Simulation summary

Formula  Symmetry  System  Functional  Remark  Result
NiIn4AuSn4  C2  -  DFT (PBE)  -  ΔH<sub>f</sub> -0.10 eV/atom
rhombohedral In<sub>5</sub>Ga<sub>2</sub>PAs<sub>6</sub>  R3m  -1.5% isotropic strain within the (0001) plane  DFT (PBEsol)  -  cell parameter a 4.137 angstrom; cell parameter along the c axis 72.80 angstrom; volumetric mass density 5.512 g cm⁻³; average nearest-neighbor distance ⟨d<sub>NN</sub>⟩ 2.532 angstrom; shortest As–X distance (X in the first shell) 2.449 angstrom; distance from arsenic to the furthest atom in its first coordination sphere 2.634 angstrom
trigonal BeCdNF  P3m1  under an applied pressure of 5 GPa  MACE-MPA-0 (machine-learned potential)  -  average volume per atom 13.4 Å³/atom
anatase hafnia  -  -  PW91  doubtful: it includes the strain energy of another functional's geometry  relative energy (fluorite-type polymorph taken as zero) -94.19 meV per atom